Crystal	Symmetry	System	Functional	Ionization potential [eV]
RhSi3P3	P21	(100) surface, ending in Si2P over P, from the bulk band edges	r2SCAN	5.7
orthorhombic BaGd₂O₄(100) surface	Pnma	terminated by half a plane of Ba over O, from the bulk band edges	HSE06	4.0
Ag2GeTe3	Cc	(11-1) surface, ending in Ag over Ag and Te, from the bulk band edges	HSE06	5.3
monoclinic AlCl₃(010) surface	C2/m	terminated by 2 Cl over Al, from the bulk band edges	r2SCAN+rVV10	9.3
rhombohedral ordered GeTe₀.₅Se₀.₅(0001) surface	R-3m	terminated by half a plane of Ge over Se, from the bulk band edges	HSE06	4.3
triclinic NaLiCO₃(011) surface	P1	terminated by Li over Li₂O, from the bulk band edges	r2SCAN	5.8
triclinic Gd₂Si₂O₇(001) surface	P-1	terminated by O over 2 O, from the bulk band edges	HSE06	8.4
monoclinic Ag₂ZnSiO₄(011) surface	Pc	terminated by half a plane of Ag over Ag and O, from the bulk band edges	r2SCAN	5.5